Computed values

Compound; Symmetry; Case; Theory; Result
rhombohedral GeC; R-3m, No. 166; -2.4% biaxial strain in the (0001) plane; GFN1-xTB (tight binding); "E(ε) − E(0) 16.76 meV atom⁻¹; half-trace of the in-plane stress tensor (compression negative) -9.088 GPa"
LaNi2Si2; I4/mmm; -; PBEsol; "electronic DOS in a window of about ±0.2 eV centered on the Fermi energy 0.774 states/eV per atom; free-carrier plasma energy averaged over all directions 4.595 eV; in-plane Drude plasma frequency 4.234 eV; Drude plasma energy ħω_p along the c axis 5.241 eV; ρ × λ (directional average) 11.18 10⁻¹⁶ Ω m²; ρ_0λ within the basal plane 12.12 10⁻¹⁶ Ω m²"